Crystal & Symmetry & Method & Result \\
\hline
Ni4Rh3Cu & I4/mmm & DFT (r2SCAN) & ħω_p (intraband, unscreened) 4.99 eV; lowest principal unscreened plasma frequency 3.99 eV; Q$_{LSP}$ (−ε′/ε″) at 633 nm 0.64; opaque-surface solar absorptance α$_{sol}$ 25 %; T$_{vis}$ of a 10 nm film 15 %; hyperbolic bandwidth 0.00 eV \\
La$_3$YIn$_{12}$ & P4/mmm & DFT (r2SCAN) & ħω_p (intraband, unscreened) 5.45 eV; lowest principal unscreened plasma frequency 5.35 eV; ħω of the lowest plasmon 11.86 eV; Q$_{LSP}$ (−ε′/ε″) at 633 nm 0.81; opaque-surface solar absorptance α$_{sol}$ 28 %; T$_{vis}$ of a 10 nm film 20 % \\
Ca4Au5Zn2 & P2/m & DFT (r2SCAN) & ħω_p (intraband, unscreened) 4.56 eV; lowest principal unscreened plasma frequency 4.07 eV; ħω of the lowest plasmon 10.12 eV; Q$_{LSP}$ (−ε′/ε″) at 633 nm 0.88; opaque-surface solar absorptance α$_{sol}$ 32 %; T$_{vis}$ of a 10 nm film 39 % \\
L21 TmPd2Sn & - & DFT (r2SCAN) & ħω_p (intraband, unscreened) 4.75 eV; ħω of the lowest plasmon 13.11 eV; Q$_{LSP}$ (−ε′/ε″) at 633 nm 0.48; opaque-surface solar absorptance α$_{sol}$ 43 %; T$_{vis}$ of a 10 nm film 36 %; mean interband ε″ (800–2500 nm) 26 \\